Simulation summary

rhombohedral LiBiHfTiO$_6$ (R3, rhombohedral) | SevenNet-l3i5 (machine-learned potential) | shear modulus (Hill average): 45.09 GPa | Young's modulus (Hill average): 118.1 GPa | elastic constant C11: 196.3 GPa | elastic constant C12: 91.24 GPa | elastic constant C13: 54.81 GPa | elastic constant C33: 151.8 GPa
trigonal Ga$_2$PAs (P3m1, trigonal), tin substitutional on phosphorus, 1 out of 9 | DFT (PBE) (remark: doubtful) | net spin moment of the cell: 0.165 μB | largest spin moment on one atom: 0.022 μB
trigonal BaEuSi$_4$ (P-3m1, trigonal), neutral carbon interstitial defect, 24-atom simulation cell, with respect to the elemental phases | DFT (PBE) | formation energy: 2.20 eV
AuIn$_2$, (110) surface slab, ~9 Å thick | DFT (PBEsol) | work function: 4.33 eV
trigonal BaSr$_2$Ti$_3$O$_9$ (P-3m1, trigonal) | DFT (PBEsol) | electron effective mass: 0.53 electron masses
trigonal TiZrS$_2$Se$_2$ (P-3m1, trigonal), neutral oxygen interstitial defect, 24-atom simulation cell, with respect to the elemental phases | DFT (r2SCAN) (remark: doubtful: it includes the strain energy of another functional's geometry) | formation energy: 1.33 eV
zinc-blende boron nitride(110) surface, 5.1 Å thin film | DFT (PBEsol) | ionization energy: 6.51 eV
SnPb3Si4C5Ge3 (Pm) | DFT (PBEsol) | density of states within about 0.4 eV of the Fermi level: 0.209 states/eV per atom | energy of mixing from Sn4Si4C5Ge3 and Pb4Si4C5Ge3 in the Pm structure: -13.52 meV/atom
2H beta-gallium(II) selenide, 2D form, 1 layer thick | PBE+D3(BJ) | electron effective mass: 0.16 electron masses
cubic Sc$_4$Ir$_7$Si$_6$ (Im-3m, cubic), neutral nitrogen interstitial defect, supercell of 34 atoms | DFT (PBEsol) | density of states within about 0.4 eV of the Fermi level: 0.388 states/eV per atom
tetragonal RuIr (P4/mmm, tetragonal) | DFT (PBEsol) | volume: 13.7 Å³ per atom
WC-type zirconium monosulfide(11-20) surface (P-6m2, hexagonal), 6.9 Å thin film | DFT (PBEsol) | work function: 3.48 eV
tetragonal Ir$_2$Cu(101) surface (I4/mcm, tetragonal), 5.3 Å thin film | DFT (PBEsol) | surface energy: 1.88 J/m²
B1 rubidium hydride, barium substitutional on rubidium, 1 out of 27 | DFT (r2SCAN) | lattice constant a: 6.001 Å | mean distance from the doped site to its 6 nearest neighbours: 2.751 Å | change in volume per atom: -0.101 %
orthorhombic Cu$_3$Al (Pmmn, orthorhombic), neutral copper-on-aluminum antisite, in the aluminum-rich limit, using a cell of 32 atoms | DFT (PBEsol) | formation energy: 1.09 eV
monoclinic YSc$_2$Al$_2$N$_5$ (C2/m, monoclinic) | DFT (PBEsol) | hole mass (harmonic mean over directions): 0.412 m_e | energy of mixing from YSc4N5 and YAl4N5 in the C2/m structure: 63.94 meV/atom
Rb4PCl (Pmn21), (100) surface, 5.3 Å film | DFT (PBEsol) | work function: 1.78 eV
orthorhombic NbV(100) surface (Cmmm, orthorhombic), 4.8 Å thin film | DFT (PBE) | mean distance to the nearest neighbour: 2.557 Å | distance between the film's outermost nuclei: 2.950 Å | shortest distance between two atoms: 2.514 Å
Ta2NbIr (Fm-3m), (110) surface, 4.5 Å film | DFT-LDA | density of states within about 0.2 eV of the Fermi level: 1.080 states/eV per atom
orthorhombic Si$_{11}$PC$_4$ (Imm2, orthorhombic) | DFT-LDA | density of states within about 0.4 eV of the Fermi level: 0.157 states/eV per atom
tetragonal ZrSn$_2$GeO$_8$ (I-4, tetragonal) | DFT (PBEsol) | density: 6.748 g/cm³ | mean distance to the nearest neighbour: 1.935 Å | lattice constant a: 4.980 Å | lattice constant c: 10.50 Å | mean distance from Zr to its 4 nearest neighbours: 2.074 Å | mean distance from Sn to its 4 nearest neighbours: 2.086 Å
tetragonal PdAu(100) surface (P4/nmm, tetragonal), 4.3 Å thin film | DFT (PBE) | density of states within about 0.2 eV of the Fermi level: 1.081 states/eV per atom
In3GaAlP5 (R3m), (11-20) surface, 4.0 Å film | HSE03 | theoretical smallest direct gap: 2.655 eV
rhombohedral La$_4$Hf$_3$TiO$_{14}$ (R-3m, rhombohedral) | MACE-MPA-0 (machine-learned potential) | transverse speed of sound in a polycrystal: 3.438 km/s | elastic Debye temperature: 473.6 K
orthorhombic In$_3$AlN$_4$ (Pmmm, orthorhombic) | DFT (PBE) | bulk modulus: 176 GPa
orthorhombic GeSi$_3$O$_8$ (Immm, orthorhombic), aluminum substitutional on silicon (site 1 of 2), 1 out of 9 | DFT (PBEsol) | substitution energy: 0.95 eV
monoclinic Sc$_4$InN$_5$ (C2/m, monoclinic) | DFT (PBEsol) | hole mass (harmonic mean over directions): 0.520 m_e | shear modulus (Hill average): 141.0 GPa | Young's modulus (Hill average): 344.3 GPa
orthorhombic Fe$_2$CoCu (Pmmm, orthorhombic) | SevenNet-0 (machine-learned potential) (remark: doubtful: it relaxed to a cell whose proportions differ from the given one's by over 8%; without LO-TO splitting) | highest zone-center phonon: 244 cm⁻¹
Li6SiWS8 (P-42m), neutral S vacancy (4-fold site), 32-atom cell | PBE+rVV10L (remark: doubtful: the average over energy may be far from the value at the Fermi level itself, and can even change the other way) | density of states within about 0.4 eV of the Fermi level: 0.292 states/eV per atom
trigonal ZrPtS$_4$ (P3m1, trigonal) | PBE+D3(BJ) | theoretical widest gap near the Fermi level: 0.382 eV | theoretical gap between filled and empty levels: 0.382 eV
Bi$_4$SeTe$_5$, neutral bismuth-site vacancy (next to 2 Se and 4 Te) in a sheet, supercell of 20 atoms | HSE06+D3(BJ) (remark: doubtful: the cell, or its vacuum, may be too small for this result) | theoretical widest gap near the Fermi level: 1.330 eV | theoretical gap between filled and empty levels: 0.043 eV | net spin moment of the cell: 1 μB | largest spin moment on one atom: 0.182 μB
monoclinic Ti$_2$CuAl$_3$ (Cm, monoclinic) | EAM (force field) | bulk modulus: 76 GPa